Simulation summary

ScMn2Al in I4/mmm by r2SCAN => K0 82 GPa
Y2PtSe5 in Pbam by r2SCAN+rVV10 => volume 22 Å^3/atom
Co5Pd3 in P4/nmm, no. 129 by r2SCAN => calculated Eg 0.0 eV
CuNbPtS4 in I-4, no. 82 by r2SCAN => shear modulus G 24 GPa, modulus of elasticity in tension 57 GPa
FeAlTeO6 in P-421m, no. 113 by HSE06 => calculated Eg 3.4 eV
BaCo2SnN2 in Pmmm, no. 47 by r2SCAN => mass density 6.38 g/cm3, ΔE vs. competing phases 285 meV atom⁻¹, cohesive energy per atom 4.12 eV atom⁻¹, density of states at the Fermi energy 0.31 per eV per atom
P3N5 in P21/c, no. 14, (1 0 -2) surface by r2SCAN => surface energy σ 0.6 J m-2
BaAu2O2 in I41/amd, no. 141, (1 0 1) surface by r2SCAN => surface energy σ 0.8 J m-2
Sn2O4Se in P2, no. 3 by r2SCAN+rVV10 => mass density 5.89 g/cm3, ΔE vs. competing phases 96 meV atom⁻¹, cohesive energy per atom 4.58 eV atom⁻¹
BiMnO3 in Cc, no. 9, (1 0 0) surface by r2SCAN+rVV10 (remark: may be polar) => surface energy σ 0.7 J m-2
GaBN2 in I-42d, no. 122 by r2SCAN => magnetic moment per atom 0.0 Bohr magnetons per atom
SrFe2Si2 in I4/mmm by r2SCAN => mass density 4.91 g/cm3, cohesive energy per atom 4.35 eV atom⁻¹, density of states at the Fermi energy 0.415 per eV per atom
ThTe2I2 in C2/m by r2SCAN+rVV10 => K0 17 GPa
β′-As2Te3, (0 0 1) surface by r2SCAN+D4 => surface energy σ 0.1 J m-2
BaCo4N2 in P-1 by r2SCAN (remark: the magnetic order is undecided) => magnetic moment per atom 1.1 Bohr magnetons per atom
Li2O in P-3, no. 147, (01-11) surface by r2SCAN => surface energy σ 0.6 J m-2
Mo2OF4 in Cc, no. 9, (1 1 1) surface by r2SCAN+U (remark: may be polar) => surface energy σ 1.1 J m-2
Li3B4O6N in R3, no. 146 by HSE06 => calculated Eg 8.8 eV
Fe2Co in P4/mmm, no. 123 by r2SCAN => shear modulus G 102 GPa, modulus of elasticity in tension 260 GPa
TiGeMoS4 in P-1 by r2SCAN+rVV10 => volume 19 Å^3/atom
BaMnF6 in R-3m, no. 166, (10-10) surface by r2SCAN+U => surface energy σ 0.4 J m-2
BaSr2Fe4Ru2Ge6 in I4/mmm by r2SCAN => mass density 6.49 g/cm3, ΔE vs. competing phases 90 meV atom⁻¹, cohesive energy per atom 4.35 eV atom⁻¹, density of states at the Fermi energy 0.51 per eV per atom
PtOF2 in Pbcn by r2SCAN+rVV10 => mass density 9.04 g/cm3, ΔE vs. competing phases 5 meV atom⁻¹, cohesive energy per atom 3.84 eV atom⁻¹
SrCuScF6 in P-1, no. 2 by r2SCAN => magnetic moment per atom 0.0 Bohr magnetons per atom
Si2BAs in P-42c, no. 112 by r2SCAN => calculated Eg 0.0 eV
Li3Y2InF12 in P2/c, no. 13 by G0W0 from r2SCAN (with r2SCAN's spin-orbit coupling added) => calculated spin-orbit-corrected G0W0 minimum direct gap 9.17 eV, calculated Eg,dir − Eg (G0W0+SOC) 0.00 eV
ZnMoO4 in P2/c, no. 13 by r2SCAN => formation energy -2.0 eV atom⁻¹; vs experimental value: ZnMoO4 (P-1): formation enthalpy -1139.7 kJ/mol
ZrNbMoN5 in P21/c, no. 14 by r2SCAN => formation energy -1.0 eV atom⁻¹
VMn2C in Pnma, no. 62, (0 1 0) surface by r2SCAN => surface energy σ 2.1 J m-2
Mn2Ga6P in R-3m, no. 166 by r2SCAN => mass density 5.52 g/cm3, ΔE vs. competing phases 266 meV atom⁻¹, cohesive energy per atom 2.97 eV atom⁻¹, density of states at the Fermi energy 0.16 per eV per atom
FeRu3 in P-6m2, no. 187, (10-11) surface by r2SCAN => surface energy σ 2.9 J m-2
Ba3YN3 in Pnma by r2SCAN => formation energy -0.9 eV atom⁻¹